Simulation summary

We ran transition-state theory on r2SCAN+rVV10 on the reaction Si-Si + H2 → Si-H + H-Si of one molecule with one Si-Si bond in Si52N56H16 model of Si-rich a-SiN:H with 13% hydrogen content (single site chosen for a low-energy TS: bond length 2.6 Å, Si under attack bound to 2 N and 2 Si, departing Si bound to 1 N and 3 Si with angles of 109°, 112° and 126° to that bond) (remark: not checked against measurements; the glass is a bond-switching model; other bonds change too; no tunnelling or back reaction) and found that its log10 of the prefactor in s⁻¹ (including the zero-point term, 25 °C) is 11.0, its log10 of the rate constant in s⁻¹ (once the molecule is beside the bond, 400 °C) is -0.3, its log10 of the rate per bond in s⁻¹ (in equilibrium with the gas at 1 bar, 400 °C) is -4.0, its log10 of the prefactor in s⁻¹ (including the zero-point term, 400 °C) is 10.6, its log10 of the rate constant in s⁻¹ (once the molecule is beside the bond, 900 °C) is 4.1 and its log10 of the rate per bond in s⁻¹ (in equilibrium with the gas at 1 bar, 900 °C) is 0.4.
We ran PBEsol on r2SCAN geometries on an O vacancy (2.0 Å into the amorphous SiO2 from the electrode's outer plane; nearest its centre are Si at 1.3 Å, Si at 1.4 Å and Ti at 2.2 Å) in a stack of amorphous SiO2 layer between (001)-oriented TiN electrodes with an additional 1.7 oxygen atoms per square nanometre (remark: atoms' shifts narrowly missed their lab check; one small model of the interface) and found that its initial-state O 1s binding-energy shift caused by the defect (one atom 3.1 Å from the defect's centre) is -0.07 eV, its initial-state Si 2p binding-energy shift caused by the defect (one atom 3.3 Å from the defect's centre) is -0.05 eV and its initial-state O 1s binding-energy shift caused by the defect (one atom 3.4 Å from the defect's centre) is 0.03 eV.
When the reaction H2* → 2 H* on Al/Ir-terminated IrAl(110) precovered with 3.9 Al per nm² (cell cross-section 1.02 nm^2) is calculated with harmonic transition-state theory on RPBE//rev-vdW-DF2, the log10 of the forward rate constant in s⁻¹ (200 °C) is -3.2, the log10 of the forward rate constant in s⁻¹ (300 °C) is -1.0, the log10 of the forward rate constant in s⁻¹ (400 °C) is 0.6, the log10 of the backward rate constant in s⁻¹ (300 °C, per site at unit coverages) is -9.7 and the log10 of the reaction probability per collision from the gas (300 °C) is -13.4.
When the reaction CH2NH2* → CH2* + NH2* on Al/Cu-terminated η2-CuAl(001) (axes b < c < a) is calculated with harmonic transition-state theory on r2SCAN+rVV10//rev-vdW-DF2 (remark: the same calculation in rev-vdW-DF2 missed its lab check on barriers), the log10 of the forward rate constant in s⁻¹ (200 °C) is -1.3, the log10 of the forward rate constant in s⁻¹ (300 °C) is 1.6, the log10 of the forward rate constant in s⁻¹ (400 °C) is 3.6 and the log10 of the backward rate constant in s⁻¹ (300 °C, per site at unit coverages) is -2.0.
We ran RPBE on r2SCAN geometries on Pt_Ti in a-Ti38B25N37 (average over sites) (remark: not checked against measurements; a learned potential made the glass; sites were chosen for an easy hop of the host's atom) and found that its barrier to hop into a neighbouring Ti vacancy is 0.84 eV.
When the Mn_Ga–Mg_Ga complex in gallium mononitride (GaN) (charge 0, spin 3/2, about Cs symmetry, nucleus: N with 1 Mn at 1.81 Å, 2 Ga at 1.97 to 1.98 Å and 1 Mg at 2.12 Å, 1.81 Å from the atom with the most spin) is calculated with r2SCAN on HSE06 geometries, the quadrupole coupling eQVzz/h of ¹⁴N is 1.50 MHz and the net spin on the atom (in its Voronoi cell) is -0.043 electrons.
We ran LAK on r2SCAN geometries on a Zn atom (bonded to 4 O at 1.89 to 2.09 Å) in a-In–Ga–Zn–O with cation ratio In:Ga:Zn = 1:1:2 (non-defective cell, melt-quench realization 7) (remark: such values missed their lab check; a learned potential made the glass) and found that its quadrupole coupling C_Q of ⁶⁷Zn is 30.8 MHz.
We ran HSE06-D3(BJ)//r2SCAN+rVV10 on the etch step (*Ge)GeH3 + HCl(g) → *GeH + GeH3Cl(g) (HCl breaking the last Ge-Ge back bond) on slab of Ge(111) whose top-layer atoms are each capped with one H (supercell cross-section 1.25 nm²) (remark: not checked against measurements) and found that its adsorption energy before reaction (negative if bound) is -0.17 eV, its reaction energy (from the separated reactants to the separated products) is 0.08 eV, its reaction energy (from the separated reactants to the adsorbed products, before desorption) is -0.22 eV and its desorption energy of the gaseous product is 0.30 eV.
We ran r2SCAN meta-GGA on a vacancy of Zr in ZrSiO4 in I41/amd (net spin 1 μB at charge +1 and 0 μB at charge 0) (remark: the spin is unsure; from an extrapolated curve; such barriers missed their lab check, and real ones can be far lower) and found that its classical capture barrier from the configuration-coordinate curves (hole capture at charge 0) is 0.04 eV and its Marcus capture barrier (hole capture at charge 0) is 0.08 eV.
When one He atom in TiSi2O6 (amorphous) (at one cell's bottleneck, in a ring of 2 Ti, 4 Si and 6 O atoms, centred 2 Å from the nearest atom of the undisturbed glass, closest contact He to O 2.32 Å) is calculated with PBE0-D3(BJ) on r2SCAN+rVV10 geometries (remark: not checked against measurements; a learned potential made the glass; counted from a lower form of the glass), the barrier to diffusion (highest point of the easiest path through the glass, relative to the lowest site) is 0.31 eV.
When the gas-phase abstraction Ru(CH2CHCHCH2)(PhEt) + Br → Ru(cyclo[C(CH2CH2)CHCHCHCHCH])(CH2CHCHCH2) + HBr (PhEt: ethylbenzene) is calculated with ωB97M-V//ωB97X-D3(BJ) (remark: this method missed its lab check on transition metals' reaction enthalpies), the reaction enthalpy at 298 K is 63.9 kJ/mol, the Gibbs energy of reaction at 100 °C and 1 bar is 53.0 kJ/mol, the Gibbs energy of reaction at 200 °C and 1 bar is 49.5 kJ/mol, the Gibbs energy of reaction at 300 °C and 1 bar is 45.7 kJ/mol and the Gibbs energy of reaction at 400 °C and 1 bar is 41.9 kJ/mol.
When an In atom (bonded to 6 O at 2.16 to 2.43 Å) in a-In–Ga–Zn–O with cation ratio In:Ga:Zn = 2:1:3 (non-defective cell, melt-quench realization 4) is calculated with r2SCAN with semicore states (remark: such values missed their lab check, which had only other elements; a learned potential made the glass), the quadrupole coupling C_Q of ¹¹⁵In is 240 MHz.